First-principles data

With DFT (r2SCAN), we obtain for Zn_Al (site 4 of 5) in Ti₄CuAl₅ [P3m1, No. 156] (1 out of 20) an electronic density of states near the Fermi level (within about 0.4 eV) of 0.713 states/eV per atom.
Calculations on HfTiSe₃Te [P2₁/m, No. 11] with optB88-vdW (remark: doubtful: the average over energy may be far from the value at the Fermi level itself, and can even change the other way) yield an electronic density of states near the Fermi level (within about 0.4 eV) of 0.398 states/eV per atom.
With DFT (r2SCAN), we obtain for KRuO3 [R-3] an electronic density of states near the Fermi level (within about 0.4 eV) of 0.371 states/eV per atom.
Calculations on a neutral Pd vacancy (site 3 of 3) in Sc6Pd5In [C2/m] (24-atom cell) with DFT (PBEsol) yield an electronic density of states near the Fermi level (within about 0.4 eV) of 0.769 states/eV per atom.
With rVV10, we obtain for Re_Nb[0] (site 2 of 2) in Nb₂WReSe₈ [Pmm2, No. 25] (24-atom supercell) an electronic density of states near the Fermi level (within about 0.4 eV) of 0.363 states/eV per atom, a spin polarization near E_F of -1.23 %, a total spin magnetic moment of the cell of 0.782 μB and a highest spin moment of any atom of 0.150 μB.
Calculations on S_Se (site 2 of 2) in Ba₄Se₂IBr [P2/m, No. 10] (1 out of 8) with hybrid DFT (HSE06) yield an electronic density of states near the Fermi level (within about 0.4 eV) of 0.413 states/eV per atom.
Calculations on MgVGe [P4/nmm, No. 129] with DFT-LDA yield an electronic density of states near the Fermi level (within about 0.4 eV) of 0.550 states/eV per atom.
With DFT (r2SCAN), we obtain for Sc₆Ru₄CuAu [I4/mmm, No. 139] an electronic density of states near the Fermi level (within about 0.4 eV) of 0.463 states/eV per atom and a ΔH_mix relative to Sc₃Ru₂Au (P4/mmm) and Sc₃Ru₂Cu (P4/mmm) of -3.471 meV atom⁻¹.
Calculations on In_Zn in Mg₂IrZn₂ [C2/c, No. 15] (1 out of 12) with HSEsol yield an electronic density of states near the Fermi level (within about 0.4 eV) of 0.283 states/eV per atom.
Calculations on Tl_Al in Sr₃Ga₂Al₂ [C2/m, No. 12] (1 out of 8) with DFT (PBEsol) yield an electronic density of states near the Fermi level (within about 0.4 eV) of 0.650 states/eV per atom.
Calculations on Ru₃Rh [P6₃/mmc, No. 194] with OFR2 yield an electronic density of states near the Fermi level (within about 0.4 eV) of 0.924 states/eV per atom.
With hybrid DFT (HSE06), we obtain for Ti₂AlN [P6₃/mmc, No. 194] an electronic density of states near the Fermi level (within about 0.4 eV) of 0.330 states/eV per atom.
With optB86b-vdW, we obtain for PtPd₂Ag₃ [P-3m1, No. 164] an electronic density of states near the Fermi level (within about 0.4 eV) of 0.686 states/eV per atom.
Calculations on Sb_Ge in Mg₃PtAl₃Ge₂ [P-62m, No. 189] (1 out of 6) with DFT-LDA yield an electronic density of states near the Fermi level (within about 0.4 eV) of 0.190 states/eV per atom.
Calculations on As_Ru in Ru₂Al₃ [I4/mmm, No. 139] (dopant: As, 5.56%) with DFT (r2SCAN) yield an electronic density of states near the Fermi level (within about 0.4 eV) of 0.239 states/eV per atom.
Calculations on Nb₇Mo [P4/mmm, No. 123] with HSEsol yield an electronic density of states near the Fermi level (within about 0.4 eV) of 1.071 states/eV per atom.